Calculations on Ag4AuZn5 intermetallic (P4/mmm) with r2SCAN yield a Fermi-level density of states g(EF) in the presence of SOC of 0.22 per eV per atom.

Calculations on YMg5Ir intermetallic (Cmcm) with r2SCAN yield an imaginary part of the interband dielectric function at 0.5 eV of 112, an imaginary part of the interband dielectric function at 0.75 eV of 78, an imaginary part of the interband dielectric function at 1 eV of 50, an imaginary part of the interband dielectric function at 1.25 eV of 37, an imaginary part of the interband dielectric function at 1.5 eV of 24 and an imaginary part of the interband dielectric function at 2 eV of 15.

Calculations on MnFe intermetallic (C2/m) with r2SCAN yield a Mn-site Vzz of -1.15 ×10²¹ V/m², an asymmetry parameter η of the Mn EFG tensor of 0.37, a magnitude of the Mn quadrupole coupling constant of 9.17 MHz, a position of the highest-frequency peak in the manganese NQR spectrum of 2.68 MHz, a Fe-site Vzz of -1.26 ×10²¹ V/m² and an asymmetry parameter η of the Fe EFG tensor of 0.07.

With r2SCAN, we obtain for Na4In3GaO8 (R-3m) an energy separation between the two highest valence bands of 0.00 eV.

Calculations on chromium iron iridium nitride (Cr2FeIrN) (Pmm2) with r2SCAN yield a logarithmic volume derivative of the magnetic moment of 1.27 and a bulk modulus under hydrostatic loading of 190 GPa.

With r2SCAN, we obtain for MnGeO (Pmn21) a bare plasma frequency ωpl of 3.76 eV, an rms band velocity at the Fermi level of 6.39 ×10⁵ m/s, an electrical resistivity times electron MFP of 23.4 ×10⁻¹⁶ Ω m², a minimum plasma frequency of 0.39 eV, a Drude plasma energy (maximum over directions) of 5.76 eV and a figure of merit ρλ along the optimal transport axis of 10.6 ×10⁻¹⁶ Ω m².

Calculations on strontium copper gallium germanide (Sr2Cu3GaGe4) (P-4m2) with r2SCAN yield a Sr-site Vzz of 2.78 ×10²¹ V/m², an asymmetry parameter η of the Sr EFG tensor of 0.67, a magnitude of the Sr quadrupole coupling constant of 20.5 MHz, a position of the highest-frequency peak in the strontium NQR spectrum of 3.29 MHz, a Ga-site Vzz of -3.56 ×10²¹ V/m² and an asymmetry parameter η of the Ga EFG tensor of 0.00.

With r2SCAN+rVV10, we obtain for rubidium silver palladium chloride (RbAgPdCl6) (P312) a ⟨V_Bader⟩(Rb) of 28.6 Å3, a ⟨V_Bader⟩(Ag) of 19.6 Å3, a ⟨V_Bader⟩(Pd) of 12.7 Å3 and a ⟨V_Bader⟩(Cl) of 31.1 Å3.

With r2SCAN, we obtain for TlPF6 (R-3m) a ⟨V_Bader⟩(Tl) of 30.1 Å3, a ⟨V_Bader⟩(P) of 2.1 Å3 and a ⟨V_Bader⟩(F) of 14.4 Å3.

With r2SCAN, we obtain for cerium rhodium boride (CeRh3B2) (P6/mmm) a logarithmic volume derivative of the magnetic moment of 0.81 and a bulk modulus under hydrostatic loading of 220 GPa.

Calculations on Zr3RhPt2ZnIn2 (Amm2) with r2SCAN yield a σ_abs/V for a small spherical nanoparticle in water at λ = 400–700 nm of 11 μm²/μm³ and a σ_abs/V for a small spherical nanoparticle in water at λ = 700–1350 nm of 5.1 μm²/μm³.

With r2SCAN, we obtain for La4MgAgZn2 intermetallic (R-3m) a 5d orbital population per La atom (occupied states) of 2.6, a lanthanum 5d band centre (filled states only, Fermi level at zero) of -1.45 eV, a 4f orbital population per La atom (occupied states) of 0.1, a lanthanum 4f band centre (filled states only, Fermi level at zero) of -0.96 eV, a 4d orbital population per Ag atom (occupied states) of 9.7 and a silver 4d band centre (filled states only, Fermi level at zero) of -5.22 eV.